Calculated properties

aqueous conversion of [MoO4]²⁻ to [MoO3(C6H5O3)(OH)]²⁻ by uptake of one neutral C6H6O3 molecule, ligand, in any protonation state: maltolate by ωB97M-V/C-PCM//B3LYP-D4 with no outer waters (remark: not checked against measurements, and ωB97M-V/SMD's mean absolute error on binding constants is 9.3 log units) -> log10 of the equilibrium constant at 25 °C -6.6
uptake of one C2H5NO2 by aqueous [WO3(OH)]⁻ to form [WO2(C2H4NO2)(OH)2]⁻, ligand, in any protonation state: acetohydroxamate by PBE0-D3(BJ)/SMD//B3LYP-D4 with 12 explicit outer waters (remark: not checked against measurements, and ωB97M-V/SMD's mean absolute error on binding constants is 2.5 log units) -> log10 of the equilibrium constant at 25 °C 2.6
aqueous speciation reaction [As(H2PO4)(OH)2] + H3PO4 = [As(H2PO4)2(OH)] + H2O, ligand, in any protonation state: phosphate by ωB97M-V/SMD//B3LYP-D4 with 12 explicit outer waters (remark: not checked against measurements, and ωB97M-V/SMD's mean absolute error on binding constants is 2.5 log units) -> log10 of the equilibrium constant at 25 °C -1.9, standard Gibbs energy of reaction at 25 °C 10.8 kJ/mol
uptake of one C3H4O4 by [Ge(C3H2O4)(OH)3(H2O)]⁻ in water, releasing 2 H2O and forming [Ge(C3H2O4)2(OH)(H2O)]⁻, ligand, in any protonation state: malonate by LC-ωPBE-D3(BJ)/SMD//B3LYP-D4 with no outer waters (remark: not checked against measurements, and ωB97M-V/SMD's mean absolute error on binding constants is 9.3 log units) -> log10 of the equilibrium constant at 25 °C 7.0
formation of [Zr(C2H4NO2)(C2H5NO2)(OH)(H2O)3]²⁺ from [Zr(C2H5NO2)(OH)2(H2O)4]²⁺ and C2H5NO2 with release of 2 H2O in aqueous solution, ligand, in any protonation state: glycinate by PBE0-D3(BJ)/SMD//B3LYP-D4 with no outer waters (remark: not checked against measurements, and ωB97M-V/SMD's mean absolute error on binding constants is 9.3 log units) -> log10 of the equilibrium constant at 25 °C 6.8
the aqueous equilibrium [Ge(OH)6]²⁻ + C7H6O3 ⇌ [Ge(C7H4O3)(OH)4]²⁻ + 2 H2O, ligand, in any protonation state: salicylate by r2SCAN-D4/SMD//B3LYP-D4 with no outer waters (remark: not checked against measurements, and ωB97M-V/SMD's mean absolute error on binding constants is 9.3 log units) -> log10 of the equilibrium constant at 25 °C 13.0
formation of [Hf(C4H4O5)(H2O)5]²⁺ from [Hf(OH)2(H2O)6]²⁺ and C4H6O5 with release of 3 H2O in aqueous solution, ligand, in any protonation state: L-malate by LC-ωPBE-D3(BJ)/SMD//B3LYP-D4 with no outer waters (remark: not checked against measurements, and ωB97M-V/SMD's mean absolute error on binding constants is 9.3 log units) -> log10 of the equilibrium constant at 25 °C 9.6
formation of [Hf(C2H4NO2)(OH)(H2O)4]²⁺ from [Hf(OH)2(H2O)6]²⁺ and C2H5NO2 with release of 3 H2O in aqueous solution, ligand, in any protonation state: acetohydroxamate by PBE0-D3(BJ)/SMD//B3LYP-D4 with 12 explicit outer waters (remark: not checked against measurements, and ωB97M-V/SMD's mean absolute error on binding constants is 2.5 log units) -> log10 of the equilibrium constant at 25 °C 10.9
aqueous speciation reaction [As(H3SiO4)(OH)2] + H4SiO4 = [As(H3SiO4)2(OH)] + H2O, ligand, in any protonation state: silicate by DLPNO-CCSD(T)/CBS//B3LYP-D4 plus ωB97M-V/SMD solvation with no outer waters (remark: not checked against measurements, and ωB97M-V/SMD's mean absolute error on binding constants is 9.3 log units) -> log10 of the equilibrium constant at 25 °C -1.1
the aqueous equilibrium [WO(OH)3(H2O)2] + C6H6O2 ⇌ [WO(C6H4O2)(OH)(H2O)2] + 2 H2O, ligand, in any protonation state: catecholate by PBE0-D3(BJ)/SMD//B3LYP-D4 with no outer waters (remark: not checked against measurements, and ωB97M-V/SMD's mean absolute error on binding constants is 9.3 log units) -> log10 of the equilibrium constant at 25 °C 6.0
aqueous speciation reaction [Sb(C2H4NO2)(OH)2(H2O)] + C2H5NO2 = [Sb(C2H4NO2)2(OH)(H2O)] + H2O, ligand, in any protonation state: glycinate by ωB97M-V/C-PCM//B3LYP-D4 with no outer waters (remark: not checked against measurements, and ωB97M-V/SMD's mean absolute error on binding constants is 9.3 log units) -> log10 of the equilibrium constant at 25 °C 0.5
[Hf(OH)6]2- + C2H4O3 = [Hf(C2H2O3)(OH)4]2- + 2 H2O (aqueous), ligand, in any protonation state: glycolate by ωB97M-V/SMD//B3LYP-D4 with 12 explicit outer waters plus a DLPNO-CCSD(T) correction found without them (remark: not checked against measurements, and ωB97M-V/SMD's mean absolute error on binding constants is 2.5 log units; a structure keeps a stray imaginary mode) -> log10 of the equilibrium constant at 25 °C 11.6
the aqueous equilibrium [TaO(OH)4(H2O)]⁻ + C4H6O5 ⇌ [Ta(C4H3O5)(OH)3]⁻ + 3 H2O, ligand, in any protonation state: L-malate by ωB97M-V/C-PCM//B3LYP-D4 with no outer waters (remark: not checked against measurements, and ωB97M-V/SMD's mean absolute error on binding constants is 9.3 log units) -> log10 of the equilibrium constant at 25 °C 19.9
binding of neutral C7H6O3 to [TaO(OH)3(H2O)2] in water yielding [Ta(C7H4O3)(OH)3(H2O)] and 2 H2O, ligand, in any protonation state: salicylate by r2SCAN-D4/SMD//B3LYP-D4 with no outer waters (remark: not checked against measurements, and ωB97M-V/SMD's mean absolute error on binding constants is 9.3 log units) -> log10 of the equilibrium constant at 25 °C 7.7
the aqueous equilibrium [WO2(C2HO4)(C2O4)(OH)]²⁻ + C2H2O4 ⇌ [WO(C2O4)3]²⁻ + 2 H2O, ligand, in any protonation state: oxalate by PBE0-D3(BJ)/SMD//B3LYP-D4 with no outer waters (remark: not checked against measurements, and ωB97M-V/SMD's mean absolute error on binding constants is 9.3 log units) -> log10 of the equilibrium constant at 25 °C 0.9
the aqueous equilibrium [TiO(H2O)5]²⁺ + C7H6O3 ⇌ [Ti(C7H5O3)(OH)(H2O)3]²⁺ + 2 H2O, ligand, in any protonation state: salicylate by PBE0-D3(BJ)/SMD//B3LYP-D4 with no outer waters (remark: not checked against measurements, and ωB97M-V/SMD's mean absolute error on binding constants is 9.3 log units) -> log10 of the equilibrium constant at 25 °C 0.9